La5As4Se [No. 71] by r²SCAN+rVV10 => net magnetization 0.00 μB per atom
MgBAsO5 [P21/c] by r²SCAN => net magnetization 0.00 μB per atom